Crystal & Space group & Functional & Enthalpy of formation [eV per atom] \\
\hline
Mo$_{13}$O$_{33}$ & No. 5 & HSE06 & -1.86 \\
Nd$_5$Ge$_3$N & No. 193 & r²SCAN & -1.07 \\
Ta$_7$Nb$_5$ & No. 65 & r²SCAN & 0.00 \\
GdPt$_2$In$_5$Sn$_2$ & No. 119 & r²SCAN & -0.54 \\
CrHfTe$_4$ & No. 10 & r2SCAN+rVV10 & -0.65 \\
Mg$_2$Ir$_5$SiB$_2$ & No. 127 & r²SCAN & -0.65 \\
Ba$_2$ZnSe$_3$ & No. 62 & r2SCAN+rVV10 & -1.89 \\
Y$_2$InSe & No. 166 & r2SCAN+rVV10 & -1.31 \\
Nb6InBi & Pm-3 & r2SCAN+rVV10 & -0.06 \\
ScV$_6$Ge$_6$ & No. 191 & r²SCAN & -0.47 \\
La$_2$MoO$_6$ & No. 121 & r2SCAN+rVV10 & -3.12 \\
MgCuSn3 & Cmmm & r²SCAN & 0.13 \\